DFT results

According to WC, CoCuAl$_{4}$ in P4/mmm (remark: doubtful: it includes the strain energy of another functional's geometry) has a formation enthalpy of -0.2 eV atom⁻¹.
At the DFT-r2SCAN level, ScCdGe in P6$_{3}$mc (using the ScAuGe cell parameters) shows a nearest-neighbor distance averaged over all atoms of 2.656 Å and an avg. NN distance at the Cd site (7 neighbors) of 2.795 Å.
According to GFN1-xTB (tight binding), In$_{2}$Ga$_{2}$AlAs$_{5}$ in Cm (+0.5% [001] uniaxial strain) (remark: doubtful: the reference from which the result counts may be unsound) has an elastic strain energy of -5.501 meV/atom.
At the DFT-PBE level, TiZr$_{2}$O$_{6}$ in Immm (under 3 GPa pressure) shows a cell parameter a of 3.562 Å, a b-axis lattice constant of 5.008 Å, a lattice parameter c of 10.56 Å, a crystal density of 5.756 g/cm^3, a nearest-neighbor distance averaged over all atoms of 2.128 Å and a shortest Zr–neighbor distance in the first coordination shell of 2.173 Å.
According to DFT-PBE, CdMnO$_{2}$ in R$\bar{3}$m (remark: not the ground state) has a mean Fermi velocity ⟨v$_{F}$⟩ of 2.326 10⁵ m/s and a highest spin magnetic moment among all atomic sites of 4.401 μB.
According to DFT (LDA), an atomically thin sheet of PtS$_{2}$ has an electron affinity χ of 4.8 eV.
According to GFN1-xTB (tight binding), HfSi$_{5}$N$_{8}$ in Pm (under biaxial strain of +3.6% in the (001) plane) has a directionally averaged hole effective mass (harmonic mean) of 2.421 m₀, an elastic strain energy of 24.57 meV/atom and an average in-plane normal stress (+ tensile, − compressive) of 8.826 GPa.
At the PET-OMat-S (machine-learned potential) level, Au2AgSn in P-6m2 shows an average volume per atom of 22 Å3/atom.
At the DFT-PBEsol level, Na3Li2F5 in I4/mmm shows a cell parameter a of 3.167 Å, a lattice parameter c of 21.68 Å, a crystal density of 2.715 g/cm^3 and a nearest-neighbor distance averaged over all atoms of 2.051 Å.
According to PET-OMAD-S (machine-learned potential), Hf$_{3}$Zr$_{2}$N$_{5}$ in Immm (-1.5% [010] uniaxial strain) has an average volume per atom of 11 Å3/atom.
At the rev-vdW-DF2 level, Sb2CoAlO6 in Pmm2 shows a net magnetization of 0.4 μB/atom.
At the DFT-r2SCAN level, HfZr$_{3}$O$_{8}$ in Pmm2 (under biaxial strain of +2.4% in the (100) plane) shows a longest Hf bond length in the first coordination shell of 2.069 Å and a relative change in the (100) interplanar spacing of -1.801 %.
According to PBE+D3(BJ), AgInOTe in P3m1 (on the lattice of AgInOSe) has a D(E) averaged from about 0.2 eV below to about 0.2 eV above E$_{F}$ of 0.432 states/eV per atom.
At the DFT-PBE level, SbB$_{2}$N$_{3}$ in Cmcm (under 4 GPa pressure) shows a calculated minimum direct band gap of 0.648 eV.
At the SevenNet-0 (machine-learned potential) level, ScZrC$_{2}$ in R$\bar{3}$m shows a single-crystal elastic constant C44 of 129.6 GPa, a Poisson's ratio (Hill) of 0.257, a polycrystalline longitudinal sound velocity of 8.499 km/s, a transverse sound velocity v$_{t}$ of the polycrystalline aggregate of 4.861 km/s and a Θ$_{D}$ (elastic) of 680.5 K.
According to r²SCAN+D3(BJ), InGa3Te4 in P3m1 has a calculated E$_{g}$ of 0.3 eV.
At the MACE-MPA-0 (machine-learned potential) level, TiSi$_{2}$C$_{2}$Sn in P3m1 shows a formation enthalpy of 0.4 eV atom⁻¹.
According to DFT-r2SCAN, Al2O3 in R-3 (+1.6% biaxial strain in the (0001) plane, other dimensions held) has a calculated minimum direct band gap of 6.234 eV. When unstrained Al2O3 (α, R-3c) is measured, the band gap is 8.8 eV (300 K).
At the DFT-r2SCAN level, K$_{2}$SnGeCl$_{6}$ in Pm (under biaxial strain of +1.5% in the (100) plane) (remark: doubtful) shows a directionally averaged hole effective mass (harmonic mean) of 0.932 m₀.
According to DFT (LDA), NiSbTe$_{4}$ in P2/m (under biaxial strain of +1.6% in the (010) plane) has a calculated E$_{g}$ of 0.0 eV.
According to TPSS, HfBrCl in P4/nmm has a D(E) averaged from about 0.2 eV below to about 0.2 eV above E$_{F}$ of 1.223 states/eV per atom.
According to HSE06@PBE, HgZn$_{3}$S$_{4}$ in Cm has a calculated minimum direct band gap of 2.109 eV.
According to DFT-r2SCAN, Ba$_{2}$ZrTiO$_{6}$ in P4/mmm (-2% [001] uniaxial strain) has an average volume per atom of 14 Å3/atom.
At the MACE-MPA-0 (machine-learned potential) level, an atomically thin sheet of NbOBrI (ε$_{biax}$ = -0.75% in plane) shows an elastic strain energy of 1.206 meV/atom and an average in-plane stress σ$_{2D}$ (+ tensile, − compressive) of -0.717 N/m.